Calculated properties

With DFT (r2SCAN), we obtain for Cu3VS2Te2 [Cmm2, orthorhombic] an effective mass of electrons of 1.42 m₀.